First-principles data

interstitial H atom close to the interface between SiO2 and 4H-SiC(11-20), 6.8 Å into 4H-SiC from interface 1, bonded to 1 C + 1 Si at charge +1 and to 4 Si at charge -1 by TASK (remark: one site in one model; its depth differs with its charge; the same calculation in HSE06 missed its lab check) => disproportionation energy U_eff for 2 D^q → D^(q+1) + D^(q−1), q = 0 -1.49 eV